Computed values

Formula & Space group & Method & R(450 nm) [%] & R(550 nm) [%] & R(633 nm) [%] & R(650 nm) [%] \\
\hline
Ni$_9$CuAl$_2$ & P4/mmm & r2SCAN & 63 & 64 & 65 & 65 \\
Ag$_3$InSn$_2$ & Cmcm & r2SCAN & 74 & 76 & 77 & 78 \\
TiMoAs$_4$ & Cm & r2SCAN & 52 & 50 & 52 & 53 \\
MgPdIn & Pnma & r2SCAN & 59 & 61 & 62 & 64 \\
ScZr$_2$NiAu$_2$Al$_3$ & Amm2 & r2SCAN & 52 & 51 & 54 & 53 \\
La$_2$CuZn$_4$Al$_3$ & P$\bar{4}$m2 & r2SCAN & 54 & 55 & 55 & 54 \\
Pd$_5$AlSb & P4/mmm & r2SCAN & 60 & 68 & 70 & 70 \\
BaCu$_2$GaGe & P4/nmm & r2SCAN & 33 & 55 & 63 & 64 \\
NdRu3B2 & P6/mmm & r2SCAN & 44 & 43 & 56 & 58 \\
ZrTi2TaN4 & P2/m & r2SCAN & 63 & 84 & 90 & 90 \\
Mg$_2$AgZn$_3$ & Fmmm & r2SCAN & 80 & 75 & 69 & 68 \\
Ni$_3$Rh$_2$ & R$\bar{3}$m & r2SCAN & 74 & 73 & 73 & 73 \\